Simulation summary

Task: estimate the r2SCAN result for an O atom (bonded to 2 Ga and 2 Zn; 2.86 Å from the defect) at an O vacancy holding two H (charge +2; as one H on metal and a hydroxyl; the missing O was bonded to 2 Ga and 1 Zn; nearest metals Ga at 1.8 Å, Zn at 2.0 Å, Ga at 2.7 Å, Zn at 3.1 Å and Zn at 3.6 Å) in low-density amorphous InGaZnO$_4$ (5.24 g/cm³) (remark: not checked against measurements; a learned potential made the glass; without the cell's charged background, about 0.2 eV higher per unit of positive charge; with the core hole its sign may differ).
Answer: O 1s XPS binding energy shift (initial-state approximation) referenced to the mean of all O sites in the defect-free film 0.93 eV and initial-state oxygen 1s core-electron binding energy minus that of the same atom without the defect 0.18 eV